Computed values

LaAlTaNbO8 (space group P2, no. 3); r2SCAN meta-GGA; volume: 12 Å³/atom
Mg3ZnSn2O8 (space group Imm2, no. 44), neutral interstitial Sn, 28-atom cell, from the pure elements; DFT-LDA (remark: doubtful: it includes the strain energy of another functional's geometry); formation energy: 5.3 eV